Calculated properties

| crystal | system | method | e²qQ/h for ⁶⁹Ga [MHz] | spin density integrated over the atom's Voronoi cell [electrons] |
|---|---|---|---|---|
| gallium(III) nitride | calcium–aluminum defect pair (Ca_Ga–Al_Ga), charge 0, spin 1/2, about C1 symmetry, nucleus: Ga with 4 N at 1.93 to 1.95 Å, 3.38 Å from the atom with the most spin | DD-PBE0 on HSE06 geometries | -3.80 | -0.002 |
| β-gallia | lithium–aluminum defect pair (Li_Ga–Al_Ga), charge -1, spin 1/2, on the Ga site with 4 O at a mean 1.84 Å and the Ga site with 6 O at a mean 2.00 Å, about C1 symmetry, nucleus: Ga with 4 O at 1.83 to 1.86 Å, 4.27 Å from the atom with the most spin | r2SCAN on HSE06 geometries | 14.9 | -0.001 |